DFT results

Compound; System; Functional; Remark; E_B (positive = exothermic binding) from 2 atomic Cl, same charge 0 on both sides of the reaction [eV]
an O vacancy with added 2 Cl near the interface of amorphous SiO2 on amorphous InGaZnO4; 0.8 Å into the amorphous InGaZnO4 from interface 1; HSE06 hybrid DFT; "one site in one model; includes a wider rearrangement of the stack; not checked against measurements"; 5.71